{"formula": "B2PAs", "sg": "I-42d", "case": "-3% uniaxial strain along [110]", "xc": "r2SCAN meta-GGA", "remark": "doubtful", "static dielectric constant": 9.2}
{"formula": "zincblende BP", "xc": "BLYP", "static dielectric constant": 8.8, "observed": "static permittivity 11 (cubic, 298 K)"}
{"formula": "O3Te", "sg": "Pnna", "xc": "r2SCAN meta-GGA", "static dielectric constant": 8.6}
{"formula": "Ge2HfO8Ti", "sg": "I-4", "case": "at 2 GPa", "xc": "r2SCAN meta-GGA", "static dielectric constant": 22.3}